First-principles data

orthorhombic Li2Rh3Si5(011) slab (space group Ibam, No. 72) by r2SCAN meta-GGA → work function 4.59 eV